H-phase Ti2AlC (T/K = 300) was studied in DFT (r2SCAN), where its median MFP of heat-carrying phonons equals 50 nm, its median speed of heat-carrying phonons equals 3.6 km s⁻¹ and its median relaxation time of heat-carrying phonons equals 13 ps. Si(SO4)2 (No. 12) (T/K = 600) was studied in r2SCAN+rVV10, where its median MFP of heat-carrying phonons equals 3.8 nm, its median speed of heat-carrying phonons equals 4.8 km s⁻¹ and its median relaxation time of heat-carrying phonons equals 0.78 ps. Within r2SCAN+rVV10, Rb3Ru2Cl9 (rubidium ruthenium chloride) (No. 194) (T/K = 300) is found to have a median MFP of heat-carrying phonons of 11 nm, a median speed of heat-carrying phonons of 1.6 km s⁻¹ and a median relaxation time of heat-carrying phonons of 6.3 ps. La3CuO2S3 (No. 62) (T/K = 600) was studied in DFT (r2SCAN), where its median MFP of heat-carrying phonons equals 17 nm, its median speed of heat-carrying phonons equals 2.4 km s⁻¹ and its median relaxation time of heat-carrying phonons equals 5.7 ps.